crystal	case	functional	mean length of its O-Cu bonds to the surface (before the kick) [Å]	Bader charge of the kicked O (before the kick) [e]	mean Bader charge of the Cu bonded to it (before the kick) [e]
clean Cu(111) + 13.7 O/nm²	recoil ejection of O from the surface, primary knock-on atom O in the topmost position, 3 O–Cu bonds to the slab, directed along the normal toward vacuum, 0.66 nm² cell, 0 K	DFT (r2SCAN)	1.81	-1.02	0.62